transition-state theory on HSE06-D3(BJ)//r²SCAN+rVV10 with a CCSD(T) cluster correction predicts that the reaction Si-O-H* + AlMe3 → Si-O-AlMe2* + CH4 (next cycle's ligand exchange; following O-H* + SiCl4 → O-SiCl3* + HCl and then O-SiCl3* + H2O → O-SiCl2(OH)* + HCl and then O-SiCl2(OH)* + H2O → O-SiCl(OH)2* + HCl and then O-SiCl(OH)2* + H2O → O-Si(OH)3* + HCl; the grafted Si is bonded to one O of the surface) on α-cristobalite SiO2(101) with 4.9 single silanols per nm² (1.63 nm² cell) (remark: r2SCAN+rVV10 missed its lab check on barriers) has a log10 of the barrier-crossing rate in s⁻¹ per vacant site from the gas phase at 400 °C and 1 Torr of 4.4, a log10 surface reaction rate constant (s⁻¹, from the adsorbed state, 100 °C) of 5.3, a log10 surface reaction rate constant (s⁻¹, from the adsorbed state, 200 °C) of 7.0, a log10 surface reaction rate constant (s⁻¹, from the adsorbed state, 300 °C) of 8.1 and a log10 surface reaction rate constant (s⁻¹, from the adsorbed state, 400 °C) of 8.8.
RPBE predicts that interstitial C at the Σ3 (111)[1-10] symmetric tilt grain boundary in CsCl-type NiAl (one solute atom per 0.57 nm²) (remark: not checked against measurements; the fracture surfaces are metastable) has a Rice-Wang ΔW$_{sep}$ per solute, most favorable free-surface site on either side of the fracture (< 0 embrittling) of -0.41 eV.
PBEsol on r²SCAN+rVV10 geometries predicts that a Pca2_1 Hf$_{0.5}$Zr$_{0.5}$O$_2$(111) ferroelectric capacitor with Pt(111) electrodes under short-circuit boundary conditions (6 cation planes thick, ordered alloy, fcc Pt strained to fit the film, abrupt single-domain model, polarization counted from cubic fluorite, with Y in place of all the outermost cations and 1/2 O removed for each outermost cation at its top interface, polarized toward the top interface) (remark: not checked against measurements; an electrode reconstructed; an electrode reconstructed in the reference capacitor) has a top-interface n-type SBH change from its stoichiometric value of 0.30 eV.
r²SCAN gives an O atom (of a hydroxyl; neighbours Ga at 1.89 Å (which has 4 O), Ga at 1.97 Å (5 O); H at 0.984 Å; 0.98 Å from the defect) at interstitial H (charge +1; as a hydroxyl; nearest metals Ga at 2.3 Å, Ga at 2.4 Å, In at 2.8 Å, Ga at 2.9 Å and In at 3.0 Å) in amorphous phase of In-Ga-Zn-O with 1:2:1 cation stoichiometry (remark: not checked against measurements; a learned potential made the glass; includes a lasting rearrangement of the glass; without the cell's charged background, about 0.2 eV higher per unit of positive charge; with the core hole its sign may differ) an O 1s binding energy shift without final-state effects, relative to the O average in the defect-free film of 1.22 eV and an initial-state oxygen 1s core-electron binding energy minus that of the same atom without the defect of 1.29 eV.
DD-PBE0 on HSE06 geometries predicts that substitutional Si on the Ga site adjacent to substitutional Mn on the Ga site in gallium nitride (charge +1, spin 2, about Cs symmetry, nucleus: Ga with 4 N at 1.93 to 1.95 Å, 3.23 Å from the atom with the most spin, mean of 2 alike) (remark: the isotropic part lacks core polarization) has an isotropic hf interaction constant a of ⁶⁹Ga of 15.0 MHz and a ⁶⁹Ga anisotropic hyperfine parameter b (A∥ = a + 2b) of 1.07 MHz.
r²SCAN predicts that an O atom (bonded to 3 Ga; 2.96 Å from the defect) at an O vacancy (charge 0; the missing O was bonded to 4 Ga; nearest metals Ga at 1.2 Å, Ga at 1.7 Å, Ga at 2.2 Å, Ga at 2.5 Å and Ga at 3.5 Å) in amorphous-phase Ga$_2$O$_3$ (remark: not checked against measurements; a learned potential made the glass; with the core hole its sign may differ) has an O 1s binding energy shift without final-state effects, relative to the O average in the defect-free film of 0.11 eV and an initial-state oxygen 1s core-electron binding energy minus that of the same atom without the defect of 0.06 eV.
r²SCAN-D4/SMD//B3LYP-D4 gives the aqueous cleavage of the Si-C bond of Si(OH)2-CH2 in the ring Si(OH)2CH2(SiH2CH2) (a cluster model of SiC or SiCO) by acid hydrolysis with H3O⁺ (3 further explicit waters, etchant at 1 mol/L, direct path with no adduct) (remark: this method missed its lab check; the change with temperature is unreliable; probably too high, as the hydronium must stay beside the bond) a log10 of the per-bond transition state theory rate in s⁻¹ at 80 °C in 1 M etchant of -3.3 and a log10 of the per-bond transition state theory rate in s⁻¹ at 160 °C in 1 M etchant of -2.1.
ωB97X-D3(BJ) predicts that gaseous MoCl5(hmds)⁺ (doublet, rearranged, cation of: (bis(trimethylsilyl)amido)pentachloromolybdenum) (remark: the ion is at best metastable) has a Mo-Cl distance (min.) of 2.209 Å and a Mo-N internuclear distance of 1.790 Å.